Computed values

| Compound | Symmetry | Functional | Result |
|---|---|---|---|
| ScSbSe3 | R3m | r2SCAN+D4 | elastic shear modulus 22 GPa; Young's modulus E 54 GPa |
| SrCaZn2As3 | C2/m | DFT (r2SCAN) | bulk modulus 58 GPa |